First-principles data

According to rev-vdW-DF2, the reaction Sc(cyclo[CCHCHCHCH])* → Sc* + cyclo[CCHCHCHCH]* on Al/Sc-terminated Al3Sc(111) (remark: the saddle has no imaginary mode on a rigid slab; the program warned about an electronic state; a much lower path may exist; DFT didn't follow the whole path) has a Sc-C distance in the transition state (breaking bond) of 3.63 Å, a net Bader charge on the adsorbate in the transition state of -0.70 e and a zero-point correction to the forward barrier of -0.01 eV.